Crystal; Case; Functional; Remark; Local spin population from Voronoi analysis [electrons]
ZB InP; P_In-P_In associate, charge +1, spin 1/2, about C1 symmetry, nucleus: P with 3 P at 2.18 to 2.26 Å, part of the defect, 2.63 Å from the atom with the most spin; PBEsol on HSE06 geometries; this charge is never the stable one; 0.199